DFT results

compound; symmetry; case; functional; remark; calculated electronic band gap [eV]; observed
InGa2AlAs4; P-42m; -; HSE; -; 1.25; -
LuSF; P4/nmm, no. 129; -; PBE0+SOC; -; 2.94; -
Hg2Zn3S4Se; R3m, no. 160; lattice fixed to that of Cd2Zn3S4Se; BLYP+D3(BJ); -; 0.47; -
Y2PtNi; P4/mmm; -; rev-vdW-DF2; -; 0.00; -
barium thallium niobium oxide (Ba2TlNbO6); Fm-3m, no. 225; -; HSE; -; 3.82; -
NbSTe; P3m1, no. 156; -; HSE; -; 0.00; -
intermetallic Pt3Ag2Cu; P-3m1, no. 164; -; HSEsol; -; 0.00; -
hexagonal CdS; -; uniaxial [1-100] strain of +1.5%, laterally clamped; GGA-PBEsol; -; 1.01; unstrained CdS (P63mc): band gap = 2.53 eV (298 K)
intermetallic NbNi; P4/mmm, no. 123; lattice fixed to that of VNi; MS2; -; 0.00; -
rubidium potassium gold phosphide (RbKAuP); P21/m, no. 11; -; DD-RSH-CAM; -; 2.01; -
yttrium indium selenide (YInSe3); Cm, no. 8; -; DD-r2SCANH; -; 1.80; -
Rb3PTe4; I-43m; -; HSE; -; 1.53; -
PbZn4SSe4; R3m; on the lattice of CdZn4SSe4; HSE; -; 1.50; -
cesium rubidium gold bromide (CsRb5Au2Br4); C2/m, no. 12; (001) in-plane biaxial strain of -1.5%, no out-of-plane cell relaxation; optB88-vdW; -; 3.28; -
intermetallic YPdAl5; P4/mmm, no. 123; -; r²SCAN; -; 0.00; -
manganese zinc cobalt selenide (MnZn2CoSe4); P-42m, no. 111; -; HSE; -; 1.84; -
Pb4Se2STe; Cm, no. 8; -1% axial strain in the [001] direction; MS-B86bl; -; 0.56; -
tantalum niobium nitride (TaNb3N4); Cm, no. 8; -; revPBE0; -; 1.50; -
Na3H2At; I4/mmm; -1% biaxial strain in the (001) plane; HISS+SOC; -; 4.10; -
La2Y2GePTe2; P2/m, no. 10; -; WC; -; 0.00; -
intermetallic PtPd6Ag; Fm-3m, no. 225; -; r²SCAN; -; 0.00; -
IBr; Cmcm, no. 63; -; BEEF-vdW; doubtful: it relaxed to a cell whose proportions differ from the given one's by over 8%; 1.35; -
Ga2AlAs2P; Cm, no. 8; -; HISS; -; 2.26; -
K2CaCl4; C2/m; -1% biaxial strain in the (010) plane; r²SCAN; -; 5.74; -